First-principles data

the gas-phase abstraction Ti(CH3)2Cp2 + CH3 → Ti(CH2)(CH3)Cp2 + CH4 was studied in transition-state theory with Eckart tunneling on PW6B95-D3(BJ)//ωB97X-D3(BJ) (remark: not checked against measurements), where its log10 of the rate constant in cm³ molecule⁻¹ s⁻¹ (100 °C, high-pressure limit) equals -16.8, its log10 of the rate constant in cm³ molecule⁻¹ s⁻¹ (200 °C, high-pressure limit) equals -16.1, its log10 of the rate constant in cm³ molecule⁻¹ s⁻¹ (300 °C, high-pressure limit) equals -15.6 and its log10 of the rate constant in cm³ molecule⁻¹ s⁻¹ (400 °C, high-pressure limit) equals -15.2.